First-principles data

VMoNbS₆, neutral sulfur vacancy (next to 2 Mo and 1 V) in a sheet, 27-atom cell / HSE06 / ionisation energy: 5.99 eV
GeSiO₄ (010) (Cmmm), 9.2 Å film / PBEsol / ionisation energy: 7.56 eV